Computed values

Formula, Method, First-neighbour V distance at the step foot [Å], Bader charge at the foot of the step [e], Unsigned Hirshfeld atomic spin moment at the foot of the step [μB]
"Ti/V(110), single adatom at a close-packed step", GGA-PBEsol, 2.38, 0.40, 0.02